Calculated properties

compound	space group	system	method	remark	result
Sc2MgO4	Fd-3m	temperature: 300, grain: 1000	r2SCAN	-	κL along c at 300 K (r2SCAN-BTE) 23.01 W/m·K
wurtzite AlSb	P63mc	(10-13) surface	r2SCAN+rVV10	-	surface energy σ 0.81 J m-2
MnAl2GeO6	R3	-	r2SCAN+U	-	crystal density 4.93 g/cc; energy above the convex hull of competing phases 68 meV per atom
Co3FeNb2Sb3	Imm2	-	r2SCAN	-	site magnetic moment (max.) 3.17 μ_B; volume magnetization μ0M 0.00 T; energy gain of the FM state over the most stable alternative spin configuration -4 meV per magnetic atom
FeNaK2F6	Fm-3m	-	r2SCAN	-	site magnetic moment (max.) 4.02 μ_B; volume magnetization μ0M 0.00 T; energy gain of the FM state over the most stable alternative spin configuration -1 meV per magnetic atom
ZnNO2F3	P63/m	-	r2SCAN+rVV10	-	crystal density 3.23 g/cc; energy above the convex hull of competing phases 85 meV per atom; cohesive energy 3.46 eV per atom
Al2Ca2O5	Ima2	-	at 0 K, r2SCAN	-	largest linear electro-optic coefficient at constant strain 1.11 pm/V; clamped n³r along the optimal direction 6.3 pm/V; max. n³r^S/ε (ε parallel to the field) 0.44 pm/V
NiLa3	Pnma	-	anisotropic Eliashberg theory in r2SCAN	-	anisotropic Eliashberg Tc (r2SCAN) 3.8 K
ZnMgTe2	Pna21	-	HSE06	-	total magnetic moment per atom 0.00 μB per atom
Li3UN3	Pm-3m	-	HSE06	-	HSE06 frequency of the strongest IR mode 550 cm^-1; IR intensity of the strongest mode (HSE06) 8399 km/mol per formula unit; HSE06 total integrated infrared absorption intensity per unit volume 191.11 km/mol per Å³; fraction of the total IR intensity in the strongest line (HSE06) 54 %; highest Γ-point phonon frequency without LO–TO splitting (HSE06) 550 cm^-1
Ti2Tl2Cs4O7	P21/c	-	r2SCAN	-	crystal density 5.03 g/cc; energy above the convex hull of competing phases 26 meV per atom; cohesive energy 4.61 eV per atom
GaAuCa	Pnma	-	r2SCAN	-	total magnetic moment per atom 0.00 μB per atom
Co3PtAl4	P4/mmm	-	r2SCAN	-	shear modulus 101 GPa; Young's modulus (Y) 255 GPa
Ir6Ca4O19	I23	-	r2SCAN	-	bulk modulus 93 GPa
ZnCdTe2	I-42d	-	a model fitted to full electron-phonon transport (PBEsol, on bands fitted to HSE06's, with spin-orbit coupling)	-	peak directionally averaged thermoelectric power factor for holes, predicted by a model fit to full matrix elements 16 μW/(cm K²)
Al4Cd3MgAc2	P-4m2	-	PBEsol	-	crystal density 6.47 g/cc; energy above the convex hull of competing phases -9 meV per atom; density of states at the Fermi level 0.29 per eV per atom
Mo2AsTe4	P-3m1	-	r2SCAN+rVV10	-	shear modulus 28 GPa; Young's modulus (Y) 68 GPa
Ti5Hf6CoYCa3O28	P1	-	r2SCAN+rVV10	-	E_form -3.52 eV per atom
In2CdSiTe4	I-42m	(110) face	r2SCAN	may be polar	surface energy σ 0.32 J m-2
RbInSn3Ge2	Pc	-	r2SCAN	-	volume per atom 31.8 Å³/atom
Be4Si3S10	C222	-	r2SCAN+rVV10	-	crystal density 2.46 g/cc; energy above the convex hull of competing phases 37 meV per atom; cohesive energy 4.52 eV per atom
Be2Ge3O8	Pmn21	-	r2SCAN	-	bulk modulus 233 GPa
Cu2Pb2Tl2GeSiO8	P-1	-	r2SCAN+U	-	shear modulus 12 GPa; Young's modulus (Y) 30 GPa
ZrNb6	R-3	-	r2SCAN	-	volume per atom 18.6 Å³/atom